DFT results

DFT-PBEsol run on Mg₂GaGe (010) (No. 11), 6.0 Å film finished: D(E) averaged from about 0.2 eV below to about 0.2 eV above E_F = 0.333 states/eV per atom
Stillinger-Weber (force field) run on CdZn2SSe2 (I-4m2) finished: incompressibility = 71 GPa
DFT-PBEsol run on PbSnSSe (No. 10), In incorporated on the Pb sublattice (next to 4 S and 2 Se), 1 in 8 finished: calculated highest occupied to lowest unoccupied eigenvalue gap = 0.000 eV
SevenNet-l3i5 (machine-learned potential) run on PtSbAs (No. 198) finished: longitudinal sound velocity v_l (polycrystalline) = 3.908 km/s, transverse acoustic velocity v_T in polycrystalline form = 1.829 km/s, Debye temperature Θ_D from the average sound velocity = 222.4 K
DFT-r2SCAN run on Pt₃Ni (No. 187), neutral Ni antisite on the Pt site (next to 12 Pt), 36-atom cell, Pt-rich (remark: doubtful: the run may have ended in a false, metastable or unconverged electronic or spin state) finished: defect formation energy = 0.0 eV
DFT-r2SCAN run on La₂Pt₆Zn (0001) (No. 164), 6.1 Å film finished: surface energy σ = 0.9 J/m²
DFT-PBEsol run on Pb₃S₂Se (No. 123), Sb incorporated on the Pb sublattice (next to 5 S and 1 Se), 1 in 12 (remark: doubtful) finished: substitutional energy = 1.0 eV
HSEsol run on CaCoMnGe₂ (100) (No. 119), 3.9 Å film (remark: doubtful) finished: work function = 3.5 eV
r2SCAN+rVV10 run on W3MoSe4Te4 (Pm) finished: D(E) averaged from about 0.4 eV below to about 0.4 eV above E_F = 0.245 states/eV per atom
r2SCAN+D3(BJ) run on Sn₃PtS₅Se₃ (No. 156) (remark: doubtful: two programs disagree under rev-vdW-DF2) finished: lattice parameter c = 23.59 Å
DFT-PBEsol run on Au₂CuSn₃ (No. 63) finished: incompressibility = 90 GPa
SOGGA run on RhPtCu2 (R3m), (11-20) surface, 6.6 Å film finished: work function = 4.7 eV
HSE12s run on ScPdIn2 (Cmcm), (001) surface, 10.9 Å film finished: calculated VBM–CBM gap = 0.0 eV
DFT-HSE06 run on K₂YSbTe₄ (No. 10), I incorporated on the Te sublattice (next to 2 Sb and 1 Y), 1 in 16 finished: calculated largest gap near E_F = 1.466 eV, calculated highest occupied to lowest unoccupied eigenvalue gap = 0.000 eV
MVS run on rubidium magnesium chloride (RbMgCl₃) (No. 194) finished: calculated largest gap near E_F = 6.340 eV, calculated highest occupied to lowest unoccupied eigenvalue gap = 6.340 eV
DFT-HSE06 run on Zr₅C₄N (No. 12), neutral C vacancy (site 2 of 2), 30-atom cell, from the pure elements (remark: doubtful: it includes the strain energy of another functional's geometry) finished: defect formation energy = 1.2 eV